| Formula | Space group | Functional | Calculated bandgap [eV] |
|---|---|---|---|
| InO19Ta7 | No. 188 | HSE06 | 3.70 |
| ferrous fluoride | No. 164 | r2SCAN+U+rVV10 | 2.59 |
| Br3Hg2I | No. 26 | HSE06 | 3.09 |
| manganese(III) arsenate | No. 15 | r²SCAN | 0.93 |
| BiCl6Cs2Tl | No. 225 | HSE06 | 2.48 |
| CsFe2O4 | No. 5 | r2SCAN+U | 0.38 |
| Br7KPt3 | No. 146 | HSE06 | 2.59 |
| Ba2Sb2Zn | No. 72 | HSE06 | 0.80 |
| K2O8RbV2Y | No. 164 | HSE06 | 4.98 |
| Ba(IO3)2 | Pa-3 | HSEsol | 5.25 |
| LaNi4Sc | No. 216 | r²SCAN | 0.00 |
| Eu2Mg | No. 140 | PBE | 0.00 |